Simulation summary

Within r2SCAN meta-GGA, Zr5Si3B (P63/mcm) is found to have a formation energy per atom of -0.87 eV/atom.